Simulation summary

## beta-Ga2O3 in C2/m, Zn on Ga's site next to Zr on Ga's site, in its lowest form at each charge
hybrid DFT (HSE06) results
remark: the supercell may bias an open shell's anisotropy; its two charges lie on unlike sites or axes; not checked against measurements
CTL (+1/0) referenced to the valence band edge, cell volume changed hydrostatically by -1.5%: 0.615 eV
CTL (+1/0) referenced to the valence band edge, cell volume changed hydrostatically by +1.5%: 0.616 eV
(+1/0) charge transition level above the VBM at -2% biaxial strain in the (001) plane: 0.510 eV
(+1/0) charge transition level above the VBM at +2% biaxial strain in the (001) plane: 0.645 eV
thermodynamic transition level ε(+1/0) relative to the valence band maximum, uniaxial stress along [100] giving -1% strain: 0.582 eV
thermodynamic transition level ε(+1/0) relative to the valence band maximum, uniaxial stress along [100] giving +1% strain: 0.647 eV

## tungsten (W) in Im-3m, #229, ruthenium impurity atom on the (110) facet, (5 4 -1) vicinal without reconstruction, 11.6 Å wide terraces separated by steps running along [1-11], Ru–Ru spacing 8.2 Å parallel to the steps
DFT (PBEsol) results
remark: the same calculation in r2SCAN+rVV10 missed its lab check
step binding energy (most stable step site vs. most stable terrace site, positive if the step is favored): 0.36 eV
change in step energy per unit length on moving Ru from the terrace to the step: -44 meV/Å
base-10 logarithm of the occupation of the most favourable step site relative to the most favourable terrace site (dilute Boltzmann approximation, 25 °C): 6.1
base-10 logarithm of the occupation of the most favourable step site relative to the most favourable terrace site (dilute Boltzmann approximation, 200 °C): 3.8
base-10 logarithm of the occupation of the most favourable step site relative to the most favourable terrace site (dilute Boltzmann approximation, 400 °C): 2.7

## amorphous oxide with a metal composition of In:Ga:Zn = 10:1:1, O atom (bonded to 3 In and 1 Zn; 3.02 Å from the defect) at interstitial H (charge -1; as a hydroxyl; nearest metals In at 2.7 Å, In at 2.8 Å, Zn at 2.9 Å, In at 3.2 Å and In at 3.3 Å)
HSE06 on r2SCAN geometries results
remark: such values missed their lab check; a learned potential made the glass; it may ionize in a larger cell; metals trap two of the electrons, and in HSE06 such forms are almost never as stable as charge +1
¹⁷O quadrupolar coupling constant C_Q: -1.29 MHz

## Ge-O bond breaking in the cluster Ge(GeH3)(OH)2-OGeH3, modelling the native oxide of germanium, by HF2⁻ in aqueous solution, 3 added explicit waters, c(etchant) = 1 mol/L, along the associative path
ωB97M-V/C-PCM//B3LYP-D4 results
remark: this method missed its lab check
G(reactant complex) − G(separated reactants) at 25 °C: 14.7 kJ mol⁻¹
Gibbs energy of activation Δ‡G for TS1 measured from the isolated reactants (formation of the Ge-F bond, 25 °C): 33.1 kJ mol⁻¹
relative Gibbs energy of the intermediate adduct (25 °C, separated reactants taken as zero): 22.1 kJ mol⁻¹
ΔG_TS2 (Ge-O breaking + H transfer, T = 25 °C, relative to the free reactants): 41.9 kJ mol⁻¹
Gibbs energy ΔG of the post-reactive complex relative to the reactants at infinite separation (25 °C): 27.0 kJ mol⁻¹

## α-cristobalite SiO2(101) slab bearing 4.9 single silanols (≡Si-OH) per square nanometer of surface, band of the antisymmetric C-H stretch of CH2 bonded to C and N (one mode per cell) at the reacting site after the step O-H* + SiMe3(NEt2) → O-SiMe2(NEt2)* + CH4, 1.6 nm² supercell
DFT (PBEsol) results
remark: not checked against measurements; the product may have lower forms
IR band intensity per simulation cell (electric field along the surface normal): 0.0 km/mol

## interfacial Zr in the Cu(111)/TaN(111) coincidence cell (rocksalt TaN terminated by Ta), on the highest-compression Cu site, 1 solute per 0.72 nm², 13:9 surface-cell ratio, 13.9° in-plane rotation, TaN under -2.3% and -2.3% strain
DFT (r2SCAN) results
remark: not checked against measurements; an idealized interface, with no sites tried inside the TaN; the partner has distorted
E_seg vs. substitutional solute in bulk Cu (E_seg < 0: segregation favored): 0.14 eV

## Zn2SnO4 (P4122), with 25% of Sn replaced by Ce (3.1 × 10^21 cm^-3), neutral dopants on a regular lattice, r2SCAN cell of the dopant-free crystal, SOC off
TASK on r2SCAN geometries results
remark: not checked against measurements
host-band free-carrier density normalised to the dopant density: 0.00

## gas-phase ligand exchange NbCp(CO)4 + AlCl3 → NbCl(CO)4 + AlCpCl2
PW6B95-D3(BJ) on a saddle from the learned potential OrbMol-v2 results
remark: not checked against measurements; DFT didn't confirm this saddle
electronic energy of the transition state for step 2 of 2 on the singlet pathway relative to the separated reactants: 33.0 kJ mol⁻¹

## ferroelectric LiNbO3 in R3c, Sr on Li's site, in the growth that favours it most, with chemical potentials relative to the elements of -3.66 eV for Sr and -1.75 eV for Li
r2SCAN with HSE06 band edges results
remark: not checked against measurements
E_f(q = +1, E_F = E_VBM): -2.27 eV
defect formation energy E^f for a mid-gap Fermi level: 0.24 eV

## amorphous oxide with a metal composition of In:Ga:Zn = 2:3:1, Ga atom (with a share of the trapped electrons; neighbours O at 1.88, 1.90 and 2.02 Å; nearest metal Ga at 2.44 Å; 1.7 Å from the defect) at an O vacancy (charge 0; the missing O was bonded to 2 Ga and 1 Zn; nearest metals Ga at 1.6 Å, Ga at 1.7 Å, Zn at 2.7 Å, Ga at 3.4 Å and Zn at 3.5 Å)
HSE06 on r2SCAN geometries results
remark: such values missed their lab check; a learned potential made the glass
⁷¹Ga NMR quadrupolar coupling parameter C_Q: 29.9 MHz
EFG asymmetry parameter η: 0.45

## MgO(111) (hydroxylated, bridging OH: 13.1 nm⁻²), C atom (in C5H5MgO3; bonded to H, O and 2 C; one of 2 alike) of the adsorbed product of the step O-Mg(C5H5)* + O3 → O-Mg(C5H5O3)* (earlier: MgCp2 binds at O-H and loses Cp as CpH), adsorbed at an areal density of 1.09/nm²
r2SCAN ΔSCF on r2SCAN+rVV10 geometries results
remark: not checked against measurements; the product may have lower forms
C 1s core-level shift with respect to C bound to H, 2 C and Mg in gas-phase magnesocene: -0.64 eV
initial-state C 1s core-level binding-energy shift (reference: C bonded to H, 2 C and Mg in gaseous MgCp2): -0.12 eV
ΔE_FS(C 1s) relative to C bonded to H, 2 C and Mg in gaseous Mg(C5H5)2: -0.52 eV

## ligand-exchange pathway from ReF6 + SiH2I2 to ReF5I + SiH2FI in the gas phase
ωB97M-V//ωB97X-D3(BJ) results
remark: not checked against measurements; strong spin-orbit coupling is left out
heat of reaction ΔH at 298 K: -36.3 kJ mol⁻¹
Gibbs free energy of the products relative to the reactants at 100 °C and 1 bar: -40.3 kJ mol⁻¹
Gibbs free energy of the products relative to the reactants at 200 °C and 1 bar: -41.5 kJ mol⁻¹
Gibbs free energy of the products relative to the reactants at 300 °C and 1 bar: -42.6 kJ mol⁻¹
Gibbs free energy of the products relative to the reactants at 400 °C and 1 bar: -43.7 kJ mol⁻¹

## clean Cu(111) surface, N atom (bonded to 2 H and N, and to Cu of the surface) of intact adsorbed tBuNHNH2, adsorbed at an areal density of 1.14/nm²
PBEsol ΔSCF on r2SCAN+rVV10 geometries results
remark: its lab check passed, but had no case like this
N 1s binding energy (referenced to the Fermi level, calibrated to one measured line): 400.78 eV

## ruthenium (Ru) in P6_3/mmc, #194, cleavage along a (0001) plane doped with Os at Ru sites, osmium sheet concentration 3.95/nm², equivalent to 1 in every 4 primitive planar cells, neutral supercell, split at an interlayer distance of 2.13 Å
r2SCAN+rVV10 on r2SCAN geometries results
remark: not checked against measurements
energy per unit cross-sectional area to cleave into two relaxed surfaces: 6.63 J/m^2

## the reaction CH3CHO* → CH3CO* + H* on Pt(111)
r2SCAN+rVV10//rev-vdW-DF2 results
remark: the same calculation in rev-vdW-DF2 missed its lab check
energy barrier for the surface reaction from the adsorbed initial state: 0.14 eV
transition-state energy relative to the gas-phase reactant: -0.78 eV

## Hf–O bond cleavage by HCl in the hafnium silicate cluster model Hf(OSiH3)2(OH)-OSiH3 in aqueous solution, 3 extra explicit H2O, [preassociated etchant] = 1 M, via initial coordination of the entering group to the metal
r2SCAN-D4/SMD//B3LYP-D4 results
remark: this method missed its lab check; includes the metal's uptake of water; the metal may hold too few waters; forms with a further bridge, which can be much lower, were left out
Gibbs energy ΔG of the post-reactive complex relative to the reactants at infinite separation (25 °C): -44.5 kJ mol⁻¹

## amorphous InGa3Zn2O8 with an amorphous HfO2 overlayer, In atom (bonded to 6 O at 2.09 to 2.41 Å; 3.0 Å from the defect's centre; 2.0 Å into the amorphous InGa3Zn2O8 from the interface) at a Ga vacancy with added H (charge -2; 3.0 Å into the amorphous InGa3Zn2O8 from the interface) in a stack
HSE06 ΔSCF results
remark: atoms' shifts narrowly missed their lab check; one small model of the interface; includes a wider rearrangement of the stack; an unsure alignment
In 3d core-level shift relative to the same atom in the defect-free structure: -0.47 eV

## amorphous oxide with a metal composition of In:Ga:Zn = 2:1:1, O atom (bonded to 1 In and 2 Ga; 3.46 Å from the defect) at an O vacancy with one H 2.3 Å away (charge -1; as H on metal; the missing O was bonded to 1 In, 1 Ga and 1 Zn; the metals nearest to the vacant site are Ga at 1.6 Å, In at 1.8 Å, Zn at 2.6 Å, Zn at 2.9 Å and Ga at 3.4 Å)
DFT (r2SCAN) results
remark: such values missed their lab check; a learned potential made the glass; metals trap two of the electrons, and in HSE06 such forms are almost never as stable as charge +1
¹⁷O quadrupolar coupling constant C_Q: 5.12 MHz
EFG asymmetry parameter η: 0.56

## c-indium oxide, point defect B_{O}, charge state +5, off-site B (interstitial–vacancy-like), free-carrier scattering neglected, defect concentration 1×10²⁰ cm⁻³, 300 K, RTA
HSE06 (partly with r2SCAN force constants) + T-matrix and Boltzmann transport results
remark: the same calculation in r2SCAN missed its lab check on dopants that give free carriers; the defect's scattering is probably a little low
frequency at which the cumulative κ_L reaches 50% of its total: 1.2 THz
mean free path below which phonons carry 50% of the heat: 160 nm

## Nb substituting for W in amorphous Ta40W35Si25, unweighted average over sites
DFT (r2SCAN) results
remark: a learned potential made the glass
Q_B(Nb): 0.57 e
V_Bader(Nb): 14.9 Å3
magnetic moment of the niobium atom, m(Nb): 0 μB
nearest-neighbour distance from Nb: 2.50 Å

## amorphous indium zinc oxide with an atomic In:Zn ratio of 1:3, In atom (bonded to 5 O; 2.60 Å from the defect) at interstitial H (charge +1; as a hydroxyl; nearest metals Zn at 2.3 Å, Zn at 2.4 Å, In at 2.6 Å, In at 2.8 Å and In at 2.9 Å)
HSE06 on r2SCAN geometries results
remark: such values missed their lab check, which had only other elements; a learned potential made the glass
indium-115 quadrupolar coupling C_Q: -223 MHz

## iridium oxide (IrO2) in P4_2/mnm, #136, point defect Au_{O}, rich limits from the elemental reference phases or the onset of spontaneous vacancy formation, neglecting secondary compound phases
RPBE on r2SCAN geometries results
remark: not checked against measurements
heat of solution of bulk gold at the Ir-rich limit: 5.47 eV
heat of solution of bulk gold at the O-rich limit: 6.38 eV

## cubic Y2O3 in Ia-3, Zr on Y's site, on the Y site with 6 O neighbours at a mean 2.28 Å, net spin 0 μB at charge +1 and 1 μB at charge 0, in a metastable form at charge +1
DFT (r2SCAN) results
remark: the host also self-traps holes; such energies were too low in their lab check
vertical emission energy for radiative capture of a hole by the defect in charge state 0: 3.06 eV

## germanium (Ge), (N_{Ge}–Al_{Ge}) defect complex, at the measured lattice, charge -1, spin 1/2, about Cs symmetry, nucleus: Ge with 4 Ge at 2.45 Å, 6.2 Å from the atom with the most spin, mean of 2 alike
DD-PBE0 on HSE06 geometries results
remark: this charge is never the stable one
∫(ρ↑ − ρ↓) dV over the atom's Voronoi cell: 0.021 electrons